Within HSE06, orthorhombic Ca$_2$MoO$_4$ (No. 61) is found to have a theoretical min. direct gap of 1.75 eV.
cubic La$_3$PdIn (No. 221) was studied in the RPA on formation and cohesion (on r2SCAN's orbitals) (remark: from fcc In), where its random-phase-approximation (RPA) formation energy equals -0.15 eV atom⁻¹.
Ti4TaRe (C2/m) was studied in PBEsol+DMFT at 600 K with a fixed double counting, where its relative DMFT spectral weight of the magnetic ions at the poorer gap edge (taken as 0 for no gap or a gap set by a wide band) equals 0.00 %.
cubic Ga$_8$As$_7$P (No. 216) was studied in HSE06, where its heat of formation equals -0.46 eV atom⁻¹.
hexagonal ScRuGe (No. 189) was studied in the RPA on formation and cohesion (on r2SCAN's orbitals), where its cohesive energy in the random-phase approximation equals 5.62 eV atom⁻¹ and its random-phase-approximation (RPA) formation energy equals -0.826 eV atom⁻¹.
the (131) orthorhombic MnFeB$_3$ surface (No. 63) was studied in r2SCAN, where its E$_{surf}$ equals 1.77 J/m².
The (311) surface of Sc2FeRh5B2 (P4/mbm) was studied in r2SCAN, where its E$_{surf}$ equals 2.23 J/m².
Within r2SCAN, GdBO3 (C2/c) is found to have a ρ$_{calc}$ of 6.34 g/cc, an energy relative to competing phases of -76 meV/atom and a cohesive energy per atom of 7.06 eV atom⁻¹.
Within r2SCAN, the (40$\bar{1}$) monoclinic V$_8$MoTc$_2$ surface (No. 12) is found to have an E$_{surf}$ of 3.21 J/m².
Al2SiTe (I-42d) was studied in diffusion Monte Carlo on cohesion (with LDA's fixed nodes, against r2SCAN+rVV10), where its diffusion Monte Carlo correction to the cohesive energy equals -0.14 eV atom⁻¹.
Within r2SCAN, tetragonal Sr$_2$CuCrO$_3$S (No. 129) is found to have a compression modulus of 104 GPa.
Within HSE06, orthorhombic PbHfS$_3$ (No. 62) is found to have a theoretical E$_g$ of 2.16 eV.